First-principles data

formula & space group & system & functional & remark & shearing stress [GPa] \\
\hline
CdHg$_5$Te$_6$ & P31m & shear strain of +0.75% between the [1$\bar{1}$00] and [0001] directions & Stillinger-Weber (force field) & - & 0.105 \\
CaCu$_2$O$_2$ & I4$_1$/amd & shear strain of +1.5% between the [110] and [001] directions & PBE & doubtful & 0.213 \\
Al$_2$PCl$_2$Br & P2/m & shear strain of +1.5% between the [001] and [010] directions & PBE+D3(BJ) & doubtful: the cell may not be fully relaxed & 0.132 \\
Ni$_2$Cu$_3$Al$_5$ & P4/mmm & shear strain of +3% between the [001] and [100] directions & EAM (force field) & - & 1.599 \\
PrFe$_2$Ge$_2$ & I4/mmm & shear strain of +1.12% between the [100] and [001] directions & PBEsol & - & 0.818 \\
CuCo3 & P-6m2 & +1.12% shear strain between [1-100] and [0001] & PBE & doubtful & 0.760 \\